Calculated properties

Within HSE06 ΔSCF on r2SCAN+rVV10 geometries, a surface Zn atom (bonded to 5 O, and to Cl of the adsorbate; 0.9 Å below the adsorbate-free surface's top heavy atom) beside intact adsorbed AlCl3 on hydroxylated w-ZnO(0001) with a bridging OH coverage of 5.6 nm⁻² (at a coverage of 0.92/nm²) (remark: its lab check passed, but had no case like this; the slab has an unscreened polarization field; partly dissociated, with a bond stretched by over 18%; the slab's own field lowers the top's lines by roughly 0.2 eV against the substrate's; at best metastable, as a reacted form is lower; a bond of the surface opens) is found to have a ΔBE(Zn 2p3/2) vs. the substrate peak of 0.11 eV. Within HSE06 ΔSCF on r2SCAN+rVV10 geometries, a Zn atom (in C2H5Zn; bonded to C, and to 2 O of the surface) of reacted ZnEt2 (split into C2H6OZn (with OH from the slab, on O) and C2H5 (on Ge)) on Ge(100)-(2×1), with one OH and one H on each dimer, and every OH on the same side of the row (coverage 0.78 per nm²) (remark: not checked against measurements; other products may be lower) is found to have a Zn 2p3/2 binding energy shift with respect to the Zn atom bonded to 2 C in ZnEt2 vapour of -1.89 eV. A surface Zn atom (bonded to 4 O; 2.5 Å below the adsorbate-free surface's top heavy atom) beside the adsorbed product of the step O-HfCl3* + H2O → O-HfCl2(OH)* + HCl (earlier: HfCl4 binds at O-H and loses Cl as HCl) on a-InGaZnO4 (6.9 OH/nm²) (at a coverage of 0.86/nm²) was studied in r2SCAN ΔSCF on r2SCAN+rVV10 geometries (remark: its lab check passed, but had no case like this; one small patch, and a learned potential made the glass; the surface is metastable, as it has a lower form; the product may have lower forms), where its ΔBE(Zn 2p3/2) vs. the substrate peak equals 0.13 eV, its initial-state component of the Zn 2p3/2 binding energy shift with respect to the substrate line equals -0.06 eV and its final-state component of the Zn 2p3/2 CLS (referenced to the substrate line) equals 0.19 eV. A surface Zn atom (bonded to 2 S, and to 2 Cl of the adsorbate; 0.3 Å below the adsorbate-free surface's top heavy atom) beside reacted SiCl4 (split into Cl3Si (on S and Zn) and Cl (on Zn)) on bare zinc-blende ZnS(110) (at a coverage of 0.82/nm²) was studied in r2SCAN ΔSCF on r2SCAN+rVV10 geometries (remark: its lab check passed, but had no case like this; other products may be lower), where its ΔBE(Zn 2p3/2) vs. the substrate peak equals 0.49 eV, its initial-state component of the Zn 2p3/2 binding energy shift with respect to the substrate line equals 0.09 eV and its final-state component of the Zn 2p3/2 CLS (referenced to the substrate line) equals 0.40 eV.